Simulation summary

B2 InRh (+0.5% uniaxial strain along [111]) was studied in PBEsol+DMFT, where its largest local d moment surviving at long times in the paramagnet equals 0.094 μB, its largest instantaneous d-electron local moment equals 1.144 μB and its quasiparticle mass renormalisation equals 1.143. Lu6N2O3 (C2/m) (-1.5% biaxial strain in the (100) plane) was studied in PBEsol, where its volume equals 13.7 Å³/atom. BrClIn2O8Sb4 (I4/mmm) was studied in AM05, where its electron effective mass equals 0.23 m_e. Within PET-OMat-S (machine-learned potential), BeNiS4Zn2 (I-42m) is found to have a bulk modulus B0 of 71 GPa. Within PBEsol, iron disilicide (Fm-3m) is found to have an electronic density of states near the Fermi level (within about 0.2 eV) of 0.873 states/eV per atom and an avg. Fermi velocity vF of 4.090 10⁵ m/s. Gd2Mn4Sn4Y (Immm) was studied in PET-OMat-S (machine-learned potential) (remark: not the ground state; without LO-TO splitting), where its highest phonon wavenumber at q = 0 (without LO–TO splitting) equals 217 cm⁻¹. Within LDA, Ga3Nb4 (P6/mmm) (+1% uniaxial strain along [1-100]) is found to have an electronic density of states near the Fermi level (within about 0.2 eV) of 0.822 states/eV per atom, an E(ε) − E(0) of 0.899 meV/atom and a uniaxial stress σ (positive in tension) of 1.780 GPa. Within PBEsol, CaSe2Zn (I-42d) (remark: without LO-TO splitting) is found to have a highest phonon wavenumber at q = 0 (without LO–TO splitting) of 235 cm⁻¹. Within PBEsol, RuPt2Ni2Si5 (P4mm) is found to have a formation energy per atom of -0.39 eV atom⁻¹. Sc4Hf2TlIn (P4/mmm) (+0.75% biaxial strain in the (001) plane) was studied in r²SCAN+SOC, where its electronic density of states near the Fermi level (within about 0.4 eV) equals 0.945 states/eV per atom. Within SevenNet-l3i5+D3(BJ) (machine-learned potential), CaSnSb2O8 (C2/m) is found to have a formation energy per atom of -1.83 eV atom⁻¹. Within rev-vdW-DF2, selenium(IV) oxide (P212121) (at 3 GPa) (remark: doubtful) is found to have a hole eff. mass (directional harmonic avg.) of 2.869 m_e. AgAlCu2Ni12 (P-1) (+1.5% biaxial strain in the (010) plane) was studied in HSE06, where its electronic density of states near the Fermi level (within about 0.4 eV) equals 0.233 states/eV per atom, its DOS spin polarization near EF equals -4.44 % and its highest spin moment of any atom equals 0.932 μB. ordered Sn0.125Si0.875 (P-4m2) (on the lattice of GeSi7) was studied in SevenNet-0 (machine-learned potential), where its lowest zone-centre optic mode frequency (negative when imaginary) equals 93.44 cm⁻¹. MgHg3S4 (R3m) (+1% uniaxial strain along [1-100]) was studied in MACE-MPA-0 (machine-learned potential), where its volume equals 26.2 Å³/atom. MgHfO3 (P4mm) was studied in PBEsol, where its formation energy per atom equals -2.96 eV atom⁻¹. AlIn2N3 (Cm) was studied in PBEsol+D3(BJ), where its theoretical lowest direct band-gap energy E_dir equals 0.581 eV. Within PBEsol, ordered AlP0.5Sb0.5 (Ama2) is found to have a volume of 24.5 Å³/atom. Within RPA@r²SCAN, BiLi5O5 (C2/m) is found to have a formation energy per atom of -1.80 eV atom⁻¹. disodium acetylide (Immm) was studied in MN15, where its theoretical lowest direct band-gap energy E_dir equals 5.904 eV. Within TASK, C2Cl4N3P (Cmcm) (at 1 GPa) (remark: doubtful) is found to have an electron effective mass of 5.21 m_e. BaK2O7Ta2 (I4/mmm) was studied in PBEsol, where its formation energy per atom equals -2.83 eV atom⁻¹. Within r2SCAN, Ag3Pd2Sn (C2) (at 5 GPa) is found to have a volume of 16.4 Å³/atom. C10H24P2O4 (C2/m) was studied in r²SCAN+D4, where its hole eff. mass (directional harmonic avg.) equals 2.731 m_e. Cu2Se3Si (P21/c) was studied in r2SCAN, where its volume equals 20.7 Å³/atom. AsCdP (C2) was studied in BEEF-vdW, where its formation energy per atom equals -0.08 eV atom⁻¹. Within r2SCAN, AgMg2Sr (Cmcm) is found to have a theoretical E_gap of 0.00 eV. Within r²SCAN+rVV10, MnGeO2 (Cmc21) (-1% biaxial strain in the (010) plane) is found to have an electron effective mass of 0.57 m_e. As measured, Cu2SiTe4Zn (I-42m) has a band gap of 1.47 eV (tetragonal). stannite Cu2SiTe4Zn was studied in HSE06, where its theoretical lowest direct band-gap energy E_dir equals 1.172 eV. BeSe4Zn3 (I-42m) was studied in HSE06, where its formation energy per atom equals -0.88 eV atom⁻¹. Within r2SCAN, VRuCoNi (Pmmm) (remark: doubtful) is found to have a bulk modulus B0 of 222 GPa. MoSSe3Ta (P-3m1) (at 8 GPa) was studied in LDA (VWN), where its electronic density of states near the Fermi level (within about 0.4 eV) equals 0.361 states/eV per atom.